* Pd$_5$Zn$_6$ [No. 12]: HSE06 average DOS within approximately ±0.4 eV of the Fermi level 0.252 states/eV per atom
* HfNb$_3$WC$_5$ [No. 160]: OFR2 average DOS within approximately ±0.4 eV of the Fermi level 0.334 states/eV per atom
* NbRh [No. 51]: HISS average DOS within approximately ±0.4 eV of the Fermi level 0.665 states/eV per atom
* Pt5S5Se4Te [P3m1]: r2SCAN+rVV10 average DOS within approximately ±0.4 eV of the Fermi level 0.231 states/eV per atom
* BaLaFeBiO$_6$ [No. 8], Bi$_\text{i}^{0}$ center, supercell size: 30 atoms: r2SCAN average DOS within approximately ±0.4 eV of the Fermi level 0.076 states/eV per atom, spin polarisation of the electronic states near the Fermi level 92.79 %, total spin magnetic moment of the cell 13 Bohr magnetons, max. atomic spin moment m$_s$ 3.774 Bohr magnetons
* ScCo2ZnGe2 [P-3m1], Ga substituting for Zn, 1 in 6: LDA average DOS within approximately ±0.4 eV of the Fermi level 0.664 states/eV per atom
* C15 ZrCr$_2$: r2SCAN (remark: doubtful: the average over energy may be far from the value at the Fermi level itself, and can even change the other way) average DOS within approximately ±0.4 eV of the Fermi level 0.806 states/eV per atom
* Ge4Si11C [Cm]: PBEsol average DOS within approximately ±0.4 eV of the Fermi level 0.078 states/eV per atom